First-principles data

| Compound | Space group | Case | Method | Remark | Ionization energy [eV] |
|---|---|---|---|---|---|
| 4H-carborundum(10-10) | P63mc | 5.4 Å thick hydrogen-passivated film | AM05 | - | 5.0 |
| ordered Mg2Si0.5Ge0.5(11-20) | R-3m | 11.2 Å thick | DFT (PBE) | - | 3.9 |
| MoWSe3Te | Pmc21 | two-dimensional structure, 2-layer slab | HSE06@PBE | doubtful | 5.4 |
| SnMg2S3(10-10) | P-3m1 | 13.1 Å thick | r2SCAN meta-GGA | - | 4.3 |
| YAP (yttrium monoaluminate) | - | (100) slab, 10.7 Å thick | PW91 | - | 6.3 |
| γ-phosphorus(V) nitride(100) | Imm2 | 5.2 Å thick | HSE06 hybrid DFT | - | 6.3 |
| GaN (gallium mononitride) | - | (10-10) thin film, thickness ≈ 14 Å, B substituted for the outermost Ga | DFT (PBEsol) | - | 5.9 |
| HfS3 (hafnium trisulphide) | - | two-dimensional structure | HSE06 hybrid DFT | - | 6.5 |
| Al2GaSe2S | - | sheet | r2SCAN meta-GGA | - | 6.2 |
| CuPt-ordered In2PAs | R3m | (11-20) surface, 8.5 Å film | DFT (PBE) | - | 5.1 |
| GaAlP2 | R3m | (11-20) surface, 11.6 Å film | DFT (PBEsol) | - | 5.5 |
| ordered ZnS0.5Se0.5(11-20) | P3m1 | 3.8 Å thick | BLYP+D3 | - | 5.8 |
| B2AsSb(11-20) | P3m1 | 3.6 Å thick | HSEsol | - | 5.8 |
| beta-Si3N4 | P63/m | (0001) surface, 5.8 Å film | DFT (PBEsol) | - | 6.2 |
| ordered PbS0.5Se0.5(100) | P4/nmm | 6.4 Å thick | DFT (PBEsol) | - | 4.5 |
| Si2CGe(11-20) | P3m1 | 3.4 Å thick | DFT (PBE) | - | 4.5 |